Computed values

O vacancy with added S near the amorphous SiO2/amorphous InGaZnO4 interface, 0.7 Å deep in a-InGaZnO4, measured from interface 2 / TASK (remark: one site in one model; shallow levels aren't counted) / lowest-formation-energy charge state with the Fermi level at the valence band edge of amorphous InGaZnO4: 2 e / most stable charge state when EF lies at the CBM of a-InGaZnO4: 0.00 e
Si, C interstitial adjacent to substitutional Sb (C_i–Sb_Si), lowest-energy configuration for each charge state / HSE06 / lowest principal value of the force dipole tensor at defect charge q = -1, Fermi level at the top of the valence band (positive when it dilates the crystal): 1.3 eV / intermediate principal component of the defect elastic dipole in charge state -1, Fermi energy at the valence-band maximum, positive for a defect that expands the host: 7.5 eV / maximum principal elastic dipole, charge -1, EF − E_VBM = 0 (positive for expansion): 20.9 eV
surface decomposition of CH3N(CH2)CH2CH2N* to CH2N(CH2)CH2CH2N* + H* on the Al termination of Ni2Al3(10-11) / harmonic transition-state theory on optB88-vdW//rev-vdW-DF2 (remark: the same calculation in rev-vdW-DF2 missed its lab check on barriers) / log10 of the forward rate constant in s⁻¹ at 200 °C: -3.3 / log10 of the forward rate constant in s⁻¹ at 300 °C: -0.5 / log10 of the forward rate constant in s⁻¹ at 400 °C: 1.5 / log10 of the backward rate constant in site⁻¹ s⁻¹ at 300 °C and unit coverages: -3.7
CH3 substituting for Te in freestanding monolayer 2H-MoTe2 / dielectric-dependent range-separated hybrid r2SCAN (remark: the defect holds the carrier little better than the perfect sheet does; the same atoms are lower as another defect; such values missed their lab check) / trap level Et − Ev (1-/2-): 2.15 eV / trap depth Ec − Et (1-/2-): -0.24 eV / vacuum-referenced (-1/-2) charge transition level: -3.25 eV
cubic InAs (space group F-43m), uniaxial tension along [100] superimposed on a constant hydrostatic pressure of 4 GPa, other stress components relaxed, stress and strain relative to the hydrostatic state / r2SCAN / frequency of the softest non-translational phonon mode in a small supercell under 17.5% tensile strain (negative values denote imaginary modes): 1.08 THz
hydroxylated anatase TiO2(001) with 4.7 terminal OH/nm², reaction O-H* + Ti(OtBu)4 → O-Ti(OtBu)3* + tBuOH (first ligand exchange), in-plane supercell area 1.28 nm² / HSE06-D3(BJ)//r2SCAN+rVV10 (remark: not checked against measurements; crowded by its periodic images) / E_ads before reaction (negative = bound): -1.50 eV
bare diamond(100) with an (2×1) reconstruction of symmetric dimers, C atom (in CH3; bonded to 3 H, and to C of the surface) of reacted SiMe3Cl (split into C2H6ClSi (on C) and CH3 (on C)), surface concentration Γ = 0.99 nm⁻² / PBEsol ΔSCF on r2SCAN+rVV10 geometries (remark: its lab check passed, but had no case like this; other products may be lower) / EB(C 1s) (adsorbate-free surface E_vac = 0, calibrated to one experimental line): 289.82 eV / C 1s binding energy shift relative to the substrate peak: -1.25 eV
non-polar orthorhombic (Pbcn) HfO2 with Ga on 9.38% of the cation sites and V on 9.38% of the cation sites, stress-free, one quasi-random Hf26Ga3V3O64 cell / HSE06 on r2SCAN+rVV10 geometries (remark: not checked against measurements) / calculated band-gap energy (counting any defect levels): 3.6 eV
single Si atom adsorbed on monolayer MoSe2 / r2SCAN+rVV10 (remark: not checked against measurements; functionals disagree on its spin) / adsorption energy relative to the free atom (negative = bound): -1.348 eV
cubic ordered ZnSe0.25S0.75 (space group P-43m), Cl-for-S substitution (Cl_S), ordered alloy, under the most favorable growth conditions for the defect, Δμ_Cl = -2.07 eV and Δμ_S = -1.97 eV relative to the elemental phases / r2SCAN with HSE06 band edges (remark: not checked against measurements) / formation energy at the VBM for charge state +1: -1.34 eV / formation energy at the VBM for charge state -1: 4.40 eV / defect formation energy E^f for a mid-gap Fermi level: 0.17 eV
N on Si's site with added H near the interface of nitrided SiO2 on Si(001), d_int = 7.6 Å (in Si, from interface #1) / HSE06 (remark: one site in one model; shallow levels aren't counted; the passivant doesn't stay bonded at the defect) / thermodynamically stable charge state across the entire band gap of Si: 0.00 e
amorphous SiO2 (OH/Si = 1/6, modeled as Si36O75H6), reaction Si-OH + HBr → Si-Br + H2O of one molecule with one Si-OH bond, attack at Si 4-fold coordinated by O, leaving O linked to 1 H and 1 Si with a 118° bond angle, one 1.62 Å bond chosen for low product energy / r2SCAN+rVV10 (remark: not checked against measurements; the glass is a bond-switching model) / ΔE(free molecule + empty glass → pre-reaction complex): -0.56 eV
ordered Hf0.5Zr0.5O2 (space group Pc), interstitial O adjacent to a W-for-Hf substitution (O_i–W_Hf), polar o-phase, alternating Hf and Zr (001) layers, charge state -2, total spin S = 1, near-C1 point symmetry / r2SCAN on HSE06 geometries / combined contribution of all hafnium atoms to the net spin magnetisation: 0.03 electrons / combined contribution of all oxygen atoms to the net spin magnetisation: 0.42 electrons / combined contribution of all tungsten atoms to the net spin magnetisation: 1.49 electrons / combined contribution of all zirconium atoms to the net spin magnetisation: 0.06 electrons
amorphous ternary oxide containing indium and zinc in a mole ratio of 1 to 2, In atom (bonded to 6 O at 2.17 to 2.34 Å), melt-quench model no. 7, without defects / r2SCAN with semicore states (remark: such values missed their lab check, which had only other elements; a learned potential made the glass) / C_Q(¹¹⁵In): 116 MHz
cleavage of the Si–N bond in the oxynitride cluster model Si(OSiH3)3–NHSiH3 of silicon oxynitride by F⁻ and NH4⁺ in water, explicit solvation by 3 extra waters, 1 molar etchant in preassociated form, associative channel / ωB97M-V/SMD//B3LYP-D4 (remark: this method missed its lab check) / G_rel of the reactant complex (RC) at 25 °C, with the infinitely separated reactants set to zero: 34.2 kJ/mol / G(TS1) − G(separated reactants) for Si–F formation at 25 °C: 40.7 kJ/mol / ΔG(INT1, adduct) at 25 °C relative to separated reactants: 20.0 kJ/mol / free energy of the hydrogen-transfer transition state TS2 with respect to the isolated reactants at 25 °C: 51.0 kJ/mol / Gibbs free energy of the second intermediate (adduct) relative to the separated reactants at 25 °C: 22.9 kJ/mol / free energy of the third transition state (Si-N bond breaking) with respect to the isolated reactants at 25 °C: 43.8 kJ/mol
I(ads) on RhAl(110) with Al/Rh termination and 8.9 O(ads) per nm² already present, slab cell with a surface area of 1.01 nm² / rev-vdW-DF2 (remark: this method missed its lab check on clean surfaces; the surface itself rearranges; may include a further rebuilding of the surface) / surface binding energy of the adsorbate, Eb (negative if bound): -2.43 eV / E_ads − E_ads(clean surface), positive if weaker: 0.70 eV
ferroelectric orthorhombic HfO2, H interstitial adjacent to an Y-for-Hf substitution (H_i–Y_Hf), charge +1, C1 symmetry, local vibrational mode: the 2nd highest of 2, a bend or wag of H across its bond to O / r2SCAN / harmonic wavenumber shift Δν for ¹⁸O-for-¹⁶O substitution at one oxygen atom 0.97 Å from the defect's hydrogen: -2.1 1/cm
cubic Rh (space group Fm-3m), substitutional Be (Be_Rh) / optB86b-vdW on r2SCAN geometries (remark: not checked against measurements) / heat of solution of Be from bulk beryllium: -0.31 eV
wurtzite ZnO (space group P63mc), S on O's site next to a vacancy of Zn, charge -2, Cs symmetry, local vibrational mode: the highest of 4 found about its light atoms, in a phonon gap / RPBE at r2SCAN's lattice (remark: its lab check passed, but had no case like this) / harmonic wavenumber: 350 1/cm
ZrN (space group Fm-3m), Fe on Zr's site / r2SCAN (remark: not checked against measurements) / heat of solution of iron (references: bulk Fe and bulk Zr): 3.56 eV
cubic BAs (space group F-43m), Ni on B's site, net spin 2 μB at charge -1 and 1 μB at charge -2 / r2SCAN (remark: this method missed its lab check) / trap level Et − Ev (1-/2-): 1.37 eV / trap depth Ec − Et (1-/2-): 0.00 eV
ferroelectric o-phase (Pca21) ZrO2 (001) layer between two grounded Ti-terminated TiN (111) contacts, 8 cation planes thick, rock-salt TiN strained to fit the film, abrupt single-domain model, polarization counted from cubic fluorite, with 1/2 N added for each outermost cation at its top interface, polarized away from the top interface, at the interface that the polarization points away from / r2SCAN+rVV10 (remark: not checked against measurements) / interplanar distance from the film's interfacial cation layer to the nearest electrode plane: 2.79 angstrom / buckling of the interfacial electrode plane: 0.13 angstrom / areal charge density σ of the nearer electrode half from Bader analysis: 9.87 e/nm² / mean N Bader charge (outermost N sites of the film): -1.77 e / mean O Bader charge (outermost O sites of the film): -1.38 e / maximum N–cation rumpling at the film's termination (positive for N outward): 1.54 angstrom
GaP(110) slab, otherwise clean, reaction AsH3(g) + CH3* → AsH2* + CH4(g) (exchange with a surface group; the molecule's H atom bonds to the surface group's C atom, and the rest of the molecule stays on the surface) at a surface Ga atom, next to one H-capped P atom, supercell area 1.25 nm² / transition-state theory on RPBE//r2SCAN+rVV10 (remark: not checked against measurements) / log10 of the pseudo-first-order rate constant (s⁻¹) for reaction of a free site with the gas at 1 Torr and 400 °C: -6.3 / log10 of the pseudo-first-order rate constant (s⁻¹) for reaction of a free site with the gas at 1 Torr and 550 °C: -4.9 / log10 of the pseudo-first-order rate constant (s⁻¹) for reaction of a free site with the gas at 1 Torr and 700 °C: -3.8
GaAs, P interstitial (P_i), 1E20 defects/cc, defect charge -1, free-carrier scattering off / PBEsol (partly with r2SCAN force constants) + T-matrix and Boltzmann transport (remark: the same calculation in r2SCAN missed its lab check on dopants that give free carriers; the defect's scattering is probably a little low; from a small supercell, whose images affect the defect strongly) / lattice thermal conductivity suppression (1 − κL/κL,0) at room temperature: 55 % / increase in inverse thermal conductivity at room temperature: 35 m K/kW
the reaction CH3OH* → CH2OH* + H* on Ir(211) precovered with 12.8 F per nm², 1.09 nm² cell / harmonic transition-state theory on optB88-vdW//rev-vdW-DF2 (remark: the same calculation in rev-vdW-DF2 missed its lab check on clean surfaces' barriers; any barrier to entering the layer is left out) / log10 of the reactive sticking coefficient at 300 °C, neglecting site blocking by the layer: 0.0
SiO2 (amorphous, free surface OH: 1.4 nm⁻²), etch step (*O)3Si(OH) + HCl(g) → (*O)3SiCl + H2O(g) (HCl replacing OH), reaction site: Si, initial bonds to O: 1.62, 1.64, 1.64 and 1.66 Å, bond broken: 1.62 Å, cell area: 1.45 nm² / rev-vdW-DF2//r2SCAN+rVV10 (remark: not checked against measurements; one patch of a glass that a learned potential made; one site of one small amorphous model; the surface is metastable, as it has a lower form) / adsorption energy E_ads before reaction (negative = exothermic): -0.47 eV
cleavage of SiH3Cl* into SiH3* and Cl* on the (111) face of Ni/Si-terminated NiSi predosed with 1.9 acac per square nanometre, 1.54 nm² cell, acac: acetylacetonate / RPBE//rev-vdW-DF2 (remark: getting through the layer probably has a higher barrier) / reverse barrier referenced to the products adsorbed separately: 1.44 eV / apparent activation barrier, referenced to the gas-phase reactant: 0.69 eV
Ga vacancy near the interface between HfO2 and GaAs(110), interface 2 (HfO2 at the lower (110) face of GaAs), 1.1 Å into GaAs, bonded to 3 As + 1 O / HISS (remark: one site in one model; includes a wider rearrangement of the stack; the defect moves or rebonds away from this site; not converged with the cell's size; the same calculation in HSE06 missed its lab check) / (-1/-3) charge transition level above the VBM of GaAs: 1.14 eV
amorphous Al2O3 with 7.2 OH groups/nm², surface Al atom (bonded to 5 O, and to O of the adsorbate; 1.9 Å below the adsorbate-free surface's top heavy atom) beside intact adsorbed Hf(OEt)4, surface concentration Γ = 0.45 nm⁻² / r2SCAN ΔSCF on r2SCAN+rVV10 geometries (remark: its lab check passed, but had no case like this; one small patch, and a learned potential made the glass; the surface is metastable, as it has a lower form; its calibration, in a metal, may not carry over; a bond of the surface opens) / EB(Al 2p3/2) (adsorbate-free surface E_vac = 0, calibrated to one experimental line): 79.38 eV
β-Ga2O3 (space group C2/m), C on O's site next to interstitial Li, charge 0, spin 1/2, on the O site with 4 Ga at a mean 2.01 Å, about C1 symmetry, nucleus: O with 4 Ga at 1.87 to 2.12 Å, 3.09 Å from the atom with the most spin / HSE06 (remark: this charge is never the stable one) / ¹⁷O isotropic hyperfine coupling constant: -18.3 MHz / anisotropic ¹⁷O hyperfine coupling constant b (A∥ = a + 2b): -6.44 MHz / ¹⁷O CQ: -2.40 MHz / EFG asymmetry parameter η: 0.09 / Voronoi spin population of the atom: 0.039 electrons / PAW-sphere s spin population of the atom: 0.002 electrons
bilayer WSSe with the Se–Se interface (S–W–Se/Se–W–S) and AbA BcB stacking, out-of-plane pressure of 4 GPa, stacking labeled bottom to top, anions in uppercase / LDA (remark: not checked against measurements) / distance from the top atomic plane of the lower layer to the bottom atomic plane of the upper layer: 2.809 angstrom / ΔV (top vacuum − bottom vacuum): -93.9 mV / interlayer shear mode (SM) frequency for rigid layers: 26.6 1/cm / wavenumber of the rigid-layer breathing mode: 44.2 1/cm / valence-band splitting Δv(K) between the two highest bands: 132 meV / average electrostatic potential at the top-layer atoms relative to the bottom-layer atoms: -88.3 mV
gas-phase reaction between ZrF4 and GeH3 yielding ZrF3 and GeH3F by abstraction / transition-state theory with Eckart tunneling on r2SCAN-D4//ωB97X-D3(BJ) (remark: not checked against measurements) / log₁₀ of the rate coefficient in cm³ molecule⁻¹ s⁻¹ at 100 °C in the high-pressure limit: -27.1 / log₁₀ of the rate coefficient in cm³ molecule⁻¹ s⁻¹ at 200 °C in the high-pressure limit: -23.3 / log₁₀ of the rate coefficient in cm³ molecule⁻¹ s⁻¹ at 300 °C in the high-pressure limit: -21.0 / log₁₀ of the rate coefficient in cm³ molecule⁻¹ s⁻¹ at 400 °C in the high-pressure limit: -19.5